amorphous indium-gallium oxide (1:2 In:Ga), O atom (neighbours Ga at 1.83 Å (which has 4 O), Ga at 1.84 Å (4 O), In at 2.46 Å (6 O); 2.91 Å from the defect) at an O vacancy (charge +1; the missing O was bonded to 3 Ga; nearest metals Ga at 1.6 Å, Ga at 1.8 Å, Ga at 2.1 Å, In at 3.1 Å and Ga at 3.6 Å) / HSE06 on r2SCAN geometries (remark: a learned potential made the glass; it may ionize in a larger cell; this form is never the stable one in HSE06) / N_s↑ − N_s↓ in the atom's PAW sphere: 0.007 electrons / on-site p spin magnetisation within the PAW radius: 0.051 electrons
hydroxylated monoclinic HfO2(-111), with 2.3 terminal OH, 2.3 bridging OH and 2.3 H2O per nm², one impact of a neutral 25 eV Ar atom, incident along the normal, aimed at a point 0.1 Å from the highest Hf atom, on a line that passes 1.78 Å from O 1.0 Å below the top and 0.10 Å from Hf 2.1 Å below the top, slab at 0 K, at the moment of the greatest force on the projectile / DFT-r2SCAN (remark: not checked against measurements; one trajectory, not a mean) / system potential energy measured from that of the unperturbed target and the free projectile: 20.11 eV
extra Ag atom in PSG with P:Si = 1:8, charge +1, Fermi level at the gap centre, ⟨lowest-energy site⟩ averaged over the simulation cells / PBEsol on r2SCAN geometries (remark: not checked against measurements; the glass is a bond-switching model) / E_sol (ref. bulk Ag): 1.63 eV / E_sol vs. isolated Ag atom: -1.46 eV
α-cristobalite SiO2(101) with a single-silanol density of 4.9 nm⁻², band of the bend of OH bonded to Si (the highest in wavenumber of 3 such; one mode per cell) at the reacting site after the step O-H* + RuCpEt(CO)2 → O-Ru(C5H5)(CO)2* + C2H6, lateral cell size 1.6 nm² / DFT-PBEsol (remark: not checked against measurements; the product may have lower forms) / integrated IR absorption intensity per cell, polarised along the surface normal: 51 km/mol
N2H4* decomposition to 2 NH2* on the acetylacetonate-covered Mo(110) surface (2.3 ligands/nm²), 1.75 nm² cell, acac: acetylacetonate / optB88-vdW//rev-vdW-DF2 (remark: the same calculation in rev-vdW-DF2 missed its lab check on clean surfaces' barriers; the layer has a lower arrangement that the search missed; the clean surface's cell may differ in width) / change in transition-state energy from the clean surface, with both energies relative to the gas: 0.04 eV
abstraction reaction SiCl(CH3)3 + O → SiCl(CH2)(CH3)2 + OH in the gas phase / transition-state theory with Eckart tunneling on r2SCAN-D4//ωB97X-D3(BJ) / log10 of the bimolecular rate constant in cm³/(molecule·s) at 100 °C (high-pressure limit): -9.7 / log10 of the bimolecular rate constant in cm³/(molecule·s) at 200 °C (high-pressure limit): -10.0 / log10 of the bimolecular rate constant in cm³/(molecule·s) at 300 °C (high-pressure limit): -10.2 / log10 of the bimolecular rate constant in cm³/(molecule·s) at 400 °C (high-pressure limit): -10.4
AlSb (F-43m) with Zn on 1.56% of the Al sites (2.7×10²⁰ cm⁻³), periodic array of neutral dopants, at the undoped r2SCAN+rVV10 lattice, no spin-orbit coupling / LAK on r2SCAN geometries (remark: not checked against measurements) / energy of the L valley above the CBM (undoped): 0.216 eV / conduction valley shift (E_L − E_c)_doped − (E_L − E_c)_undoped: -0.005 eV / Γ-valley energy relative to the conduction band minimum in the undoped host: 0.706 eV / Δ(E_Γ − E_c) of the Γ conduction valley on doping: -0.006 eV
hydroxylated rutile SnO2(110) with 4.7 terminal OH and 4.7 bridging OH per nm², reaction O-H* + SnMe(NMe2)3 → O-SnMe(NMe2)2* + HNMe2 (first ligand exchange), 1.29 nm² slab cell / RPBE//r2SCAN+rVV10 (remark: not checked against measurements; sensitive to the slab's thickness) / adsorption energy before reaction, E(adsorbed) − E(separated): 0.32 eV / reaction energy ΔE, separated reactants → separated products: -0.27 eV / energy of reaction from isolated reactants to isolated products, at the best site identified: 0.03 eV / reaction energy to the adsorbed product state, referenced to the separated reactants, before desorption: 0.00 eV / E_des (product): -0.27 eV
Ti2N [P4_2/mnm, #136], P bound to the Ti vacancy, P adjacent to 5 Ti and 1 N, with off-site displacement of host N / PBEsol on rescaled r2SCAN geometries (remark: not checked against measurements; the lowest interstitial has a host atom off its site, which may take a high barrier to reach; in the undisturbed crystal it would dissolve less, bind to vacancies more strongly and perhaps move faster) / interstitial P–vacancy binding energy without zero-point correction (positive = attractive): 1.43 eV / zero-point-corrected vacancy binding energy E_bind of interstitial P (ZPE from r2SCAN, positive when binding is favorable): 1.45 eV
wurtzite ZnO with scandium substituted on 12.5% of cation sites and a compensating cation-vacancy concentration of 6.25% of cation sites, zero stress, one Zn39Sc6O48 special quasirandom structure (SQS), single-domain / DFT-r2SCAN (remark: the same calculation in r2SCAN+rVV10 missed its lab check) / d33 piezoelectric coefficient: 20.6 pm/V / d31 piezoelectric coefficient: -8.1 pm/V / d15 piezoelectric coefficient: -9.6 pm/V / effective piezoelectric coefficient d33,f of a clamped film along c: 10.64 pm/V
amorphous As2Se3, reaction Se-Se + HCl → Se-Cl + H-Se of one molecule with one Se-Se bond, at one 2.33 Å bond picked as typical, with the attacked Se bonded to 1 Se and 1 As, and the leaving Se to 1 Se and 1 As at an angle of 108° to the bond, in the product / r2SCAN+rVV10 (remark: a learned potential made the glass) / Se(attacked)–Se(leaving) distance: 3.32 Å / Se···Cl separation of the attacked centre and the guest molecule's Cl: 2.25 Å / distance of the transferred hydrogen atom from the molecule's chlorine atom: 2.95 Å / d(Se_leaving–H_transferred): 1.49 Å
pristine (111) facet of Rh, ordered monolayer of the phosphonic acid C12H11O3P (R-PO(OH)2 → RPO3H* + ½ H2, R = biphenyl-4-yl), surface density 4.02 molecules per nm², 2 in each cell / optB88-vdW on rev-vdW-DF2 geometries (remark: this kind of calculation missed its lab check; such changes were mostly too negative; noisy by about 0.05 eV) / ΔΦ: -1.65 eV